With r2SCAN meta-GGA, we obtain for a (211) slab of antiperovskite Nd3TlN a work function of 2.7 eV.
Calculations on a (010) slab of yttrium zirconium germanide (Y2Zr3Ge4) (space group Pnma, No. 62) (slab: large) with r2SCAN meta-GGA yield an adsorption energy of O by r2SCAN of -2.644 eV.
Calculations on Ag4HgGe2S7 (space group Cc, No. 9) (gap: HSE06, wavelength: 589, thickness: 500) with r2SCAN meta-GGA yield a calculated Kane energy of the transition across the least direct gap of 1.72 eV.
With DFT-LDA, we obtain for C54 TiGe2 (space group Fddd) a bulk modulus of 134 GPa.
With derived from HSE06, and from the study of self-trapping (r2SCAN, with the carrier's self-interaction removed), with any spin-orbit correction, we obtain for Ba2PN3 (space group Cmce, No. 64) a calculated band gap, with any spin-orbit shift, less the depth of the self-trapped hole's level of 1.92 eV.
With the study of doping limits (r2SCAN, against HSE06's band edges), we obtain for gallium sulfide (Ga2S3) (space group C2/c, No. 15) a n-type doping limit below the conduction-band bottom of 0.84 eV and a p-type doping limit above the valence-band top of 0.28 eV.
With r2SCAN meta-GGA, we obtain for potassium hafnium fluoride (K2HfF6) (space group Fm-3m, No. 225) a bulk modulus of 18 GPa.
With r2SCAN+rVV10, we obtain for AgCuCdSiSe4 (space group Pc, No. 7) a net magnetic moment of 0.0 μB/atom.
Calculations on LuGa(BO3)2 (space group R-3, No. 148) with r2SCAN meta-GGA yield a formation energy of -2.8 eV/atom.
With HSEsol, we obtain for cadmium zinc tin telluride (Cd3Zn8SnTe12) (space group P1, No. 1) a net magnetic moment of 0.0 μB/atom.
Calculations on barium titanium sulfide (Ba2TiS4) (space group Pnma, No. 62) with r2SCAN+rVV10 yield a net magnetic moment of 0.0 μB/atom.
Calculations on Sc4Si2N (space group I4/mmm, No. 139) with r2SCAN meta-GGA (remark: the magnetic order is undecided) yield a net magnetic moment of 0.1 μB/atom.
With r2SCAN meta-GGA, we obtain for a (110) slab of CsCl-type VFe a surface energy of 2.4 J/m2.
With HSE06 hybrid DFT, we obtain for tungsten aluminum bismuth arsenide (WAl15Bi8As8) (space group C2, No. 5) a calculated band gap of 0.5 eV.
Calculations on Cu16InAl15Se24S8 (space group P1) (gap: own, wavelength: 589, thickness: 500) with r2SCAN with independent particles and B3LYP's gap, at 589 nm yield a refractive index at 589 nm, if that lies below the direct gap of 2.56 and a birefringence at 589 nm, if that lies below the direct gap of 0.039.
Calculations on yttrium iridium oxide (Y2IrO6) (space group P321, No. 150) with r2SCAN meta-GGA yield a bulk modulus of 124 GPa.
Calculations on GdDyC4 (space group Cmmm) with r2SCAN meta-GGA (remark: 4f moments left out) yield a largest atomic moment of 6.92 μB, a magnetisation of 0.00 T, a size of the spin polarisation at Fermi level of 0.00 % and a lead of parallel spins over the best other order of -16 meV per magnetic atom.
With r2SCAN meta-GGA, we obtain for lead oxide (Pb3O5) (space group Cmce, No. 64) a volume of 15 Å³/atom.
Calculations on a (110) slab of β-Y5Mg24 with r2SCAN meta-GGA (remark: on (110), next to Y) yield a barrier to splitting adsorbed CH4 in r2SCAN of 0.96 eV, a barrier to splitting gaseous CH4 in r2SCAN of 0.729 eV and a transition-state energy for splitting CH4 in r2SCAN of 0.73 eV.
With r2SCAN meta-GGA, we obtain for magnesium rhodium germanide (MgRh2Ge) (space group Fm-3m, No. 225) a volume of 14 Å³/atom.
With r2SCAN meta-GGA, we obtain for Mg3Ru2O7 (space group Cmc21) a density of 5.21 g/cm³, an energy above competing phases of 83 meV/atom and a cohesive energy of 5.13 eV/atom.
Calculations on the W-Ru compound WRu3 (space group P63/mmc, No. 194) with PET-MAD scaled to r2SCAN, in a cluster expansion on structures that the potential relaxed and DFT didn't yield a disordering temperature by a learned potential's cluster expansion, scaled to DFT of 1190 K, a temperature of full disorder by a learned potential's cluster expansion, scaled to DFT of 1210 K, a share of antisites at 1000 K by a learned potential's cluster expansion, scaled to DFT of 3.8 % and an ordering energy by a learned potential's cluster expansion, scaled to DFT of 67 meV per atom.
With RPBE, we obtain for a (001) slab of neodymium titanium germanide (NdTiGe) (space group P4/nmm, No. 129) an adsorption energy of H by RPBE of -0.24 eV.
With r2SCAN meta-GGA, we obtain for a (010) slab of palladium sulfide (Pd2S) (space group Cmcm, No. 63) (slab: large) an adsorption energy of C by r2SCAN of 3.327 eV, an adsorption energy of CH3 by r2SCAN of 0.89 eV and an adsorption energy of C less that of CH3 by r2SCAN of 2.44 eV.
Calculations on Mg4Sb2Te (space group I-42d, No. 122) with QSGW with the vertex yield a band gap by QSGW with the vertex of 0.73 eV and a least direct gap by QSGW with the vertex of 0.73 eV.
With r2SCAN meta-GGA, we obtain for the (001) surface of SrAl12 (space group I4/mmm) a surface energy of 0.9 J/m2.
With r2SCAN meta-GGA, we obtain for indium titanium nitride (InTi3N2) (space group P63/mmc, No. 194) a surface energy of the lowest termination of the easiest face at the N-rich limit of 1.58 J/m² and a work function of the lowest termination of the easiest face at the N-rich limit of 3.56 eV.
Calculations on magnesium manganese fluoride (Mg2MnF6) (space group P-31m, No. 162) with r2SCAN+U yield a bulk modulus of 95 GPa.
Calculations on A15 Cr3Ir with r2SCAN meta-GGA yield a shear modulus of 108 GPa and a Young's modulus of 266 GPa.
With r2SCAN meta-GGA, we obtain for the Fe-Co compound Fe5Co3 (space group Im-3m, No. 229) a shear modulus of 121 GPa and a Young's modulus of 304 GPa.
With r2SCAN meta-GGA, we obtain for the Mn-Ni compound Mn2Ni (space group Pnma, No. 62) an energy of the cheapest swap of two unlike atoms of 0.56 eV.
With r2SCAN meta-GGA, we obtain for Ge2As2Se5 (space group P-3m1, No. 164) a formation energy of -0.1 eV/atom.